{"formula": "m-HfO₂", "case": "Ti_Hf-S_O complex, charge -2, spin 1, on the O site with 3 Hf at a mean 2.08 Å, about C1 symmetry, nucleus: O with 3 Hf at 2.10 to 2.15 Å and 1 Ti at 2.22 Å, 2.22 Å from the atom with the most spin", "xc": "PBEsol on HSE06 geometries", "remark": "the sign means little, as η is near 1", "eQV_zz/h at the ¹⁷O nucleus [MHz]": 0.15}